Computed values

AsSeTe [C2/m] by r²SCAN+rVV10 (remark: has imaginary modes) → wavenumber of the most imaginary phonon mode -53 1/cm, largest phonon frequency in the Brillouin zone 281 1/cm, maximum ωLO(Γ) 279 1/cm
Ba7SiO4(BO3)3Br [P63mc] by r²SCAN (remark: has imaginary modes) → wavenumber of the most imaginary phonon mode -84 1/cm, largest phonon frequency in the Brillouin zone 1317 1/cm, maximum ωLO(Γ) 1317 1/cm
NO2SiY [Cmcm] by r²SCAN (remark: has imaginary modes) → wavenumber of the most imaginary phonon mode -22 1/cm, largest phonon frequency in the Brillouin zone 1103 1/cm, maximum ωLO(Γ) 1103 1/cm
AlAsS3 [C2/m] by r²SCAN+rVV10 (remark: has imaginary modes) → wavenumber of the most imaginary phonon mode -23 1/cm, largest phonon frequency in the Brillouin zone 473 1/cm, maximum ωLO(Γ) 473 1/cm
germanium monosulfide [Imm2] by r²SCAN+rVV10 (remark: has imaginary modes) → wavenumber of the most imaginary phonon mode -33 1/cm, largest phonon frequency in the Brillouin zone 341 1/cm, maximum ωLO(Γ) 339 1/cm
MnO4Pt [I41md] by r²SCAN+U (remark: has imaginary modes) → wavenumber of the most imaginary phonon mode -104 1/cm
Ba5Cr5O14 [C2/m] by r²SCAN+U (remark: has imaginary modes) → wavenumber of the most imaginary phonon mode -29 1/cm
NH6AsO4 [I-42d] by r²SCAN (remark: has imaginary modes) → wavenumber of the most imaginary phonon mode -789 1/cm, largest phonon frequency in the Brillouin zone 3463 1/cm, maximum ωLO(Γ) 3463 1/cm
strontium zirconate [R-3c] by r²SCAN (remark: has imaginary modes) → wavenumber of the most imaginary phonon mode -40 1/cm, largest phonon frequency in the Brillouin zone 801 1/cm
Hf2N2Te [Immm] by r²SCAN (remark: has imaginary modes) → wavenumber of the most imaginary phonon mode -30 1/cm, largest phonon frequency in the Brillouin zone 775 1/cm, maximum ωLO(Γ) 687 1/cm
fresnoite-type Ba2O8Si2V by r²SCAN+U (remark: has imaginary modes) → wavenumber of the most imaginary phonon mode -27 1/cm, largest phonon frequency in the Brillouin zone 1092 1/cm, maximum ωLO(Γ) 1089 1/cm
Cu2F9Ni [C2] by r²SCAN+U (remark: has imaginary modes) → wavenumber of the most imaginary phonon mode -88 1/cm, largest phonon frequency in the Brillouin zone 653 1/cm, maximum ωLO(Γ) 640 1/cm
antiferrodistortive strontium titanate by r²SCAN (remark: has imaginary modes) → wavenumber of the most imaginary phonon mode -87 1/cm, largest phonon frequency in the Brillouin zone 835 1/cm
BiCaGaO5 [C2/c] by r²SCAN (remark: has imaginary modes) → wavenumber of the most imaginary phonon mode -65 1/cm, largest phonon frequency in the Brillouin zone 741 1/cm
F6Hg3Se2V [C2/m] by r²SCAN+U+rVV10 (remark: has imaginary modes) → wavenumber of the most imaginary phonon mode -124 1/cm, largest phonon frequency in the Brillouin zone 616 1/cm, maximum ωLO(Γ) 616 1/cm
Gd3NbO7 [Cmcm] by r²SCAN (remark: has imaginary modes) → wavenumber of the most imaginary phonon mode -85 1/cm, largest phonon frequency in the Brillouin zone 878 1/cm